r2SCAN+rVV10 predicts that Ge2(OH)Br [Cm] has a ρ$_{calc}$ of 3.82 g cm⁻³, an energy relative to competing phases of 159 meV/atom and a cohesive energy of 3.58 eV per atom. r²SCAN predicts that ScPd$_3$Ag [#65] has a ρ$_{calc}$ of 9.80 g cm⁻³, a cohesive energy of 4.50 eV per atom and a density of states at the Fermi energy of 0.27 per eV per atom. r²SCAN predicts that LiCa$_3$Cu$_2$As$_3$ [#38] has a ρ$_{calc}$ of 4.56 g cm⁻³, an energy relative to competing phases of 70 meV/atom and a cohesive energy of 3.66 eV per atom. r2SCAN+rVV10 predicts that RbAuBrCl2 [C2/m] has a ρ$_{calc}$ of 4.83 g cm⁻³, an energy relative to competing phases of 10 meV/atom and a cohesive energy of 2.90 eV per atom. r2SCAN+rVV10 gives MgRuGe [#107] a ρ$_{calc}$ of 7.29 g cm⁻³, an energy relative to competing phases of 30 meV/atom, a cohesive energy of 4.52 eV per atom and a density of states at the Fermi energy of 0.10 per eV per atom. r²SCAN predicts that VBe$_4$C$_3$ [#166] has a ρ$_{calc}$ of 3.52 g cm⁻³, an energy relative to competing phases of 37 meV/atom, a cohesive energy of 5.67 eV per atom and a density of states at the Fermi energy of 0.15 per eV per atom. r2SCAN+rVV10 gives KLiCdSe$_2$ [#156] a ρ$_{calc}$ of 4.08 g cm⁻³, an energy relative to competing phases of -18 meV/atom and a cohesive energy of 3.04 eV per atom. r²SCAN gives Zr(HPO3)2 [P-3m1] a ρ$_{calc}$ of 2.89 g cm⁻³, an energy relative to competing phases of -25 meV/atom and a cohesive energy of 5.42 eV per atom. r²SCAN gives Hf$_3$TcNi$_2$Sb$_3$ [#44] a ρ$_{calc}$ of 10.53 g cm⁻³, an energy relative to competing phases of -22 meV/atom and a cohesive energy of 5.33 eV per atom. r²SCAN predicts that Li$_2$CoH$_4$ [#139] has a ρ$_{calc}$ of 2.57 g cm⁻³, an energy relative to competing phases of 33 meV/atom, a cohesive energy of 2.80 eV per atom and a density of states at the Fermi energy of 0.10 per eV per atom. r2SCAN+rVV10 gives SrSbSeF [P4/nmm] a ρ$_{calc}$ of 5.35 g cm⁻³, an energy relative to competing phases of 23 meV/atom, a cohesive energy of 4.31 eV per atom and a density of states at the Fermi energy of 0.04 per eV per atom. r2SCAN+rVV10 predicts that BaAg2Bi2 [P4/nmm] has a ρ$_{calc}$ of 8.86 g cm⁻³, an energy relative to competing phases of 20 meV/atom, a cohesive energy of 3.19 eV per atom and a density of states at the Fermi energy of 0.295 per eV per atom.